Compound  Symmetry  System  Theory  Result
tetragonal Ti5Ru4Al (110)  P4/mmm  8.7-Å-thick slab  HSEsol  computed electronic band gap 0.00 eV
MgSc5Ir4  P4/mmm  (110) surface, 8.9 Å film  LDA  DOS within ~0.2 eV of E_F 0.727 states/eV per atom
trigonal Sr3TiCr2O9  P3m1  neutral Sr vacancy (VSr) (site 1 of 2), 45-atom simulation cell  PBEsol+DMFT  largest local d moment surviving at long times in the paramagnet 1.232 Bohr magnetons; maximum equal-time d-shell moment 2.080 Bohr magnetons
hexagonal Fe3As (0001)  P63/mmc  6.3-Å-thick slab  LDA  net spin moment 2.05 μB/atom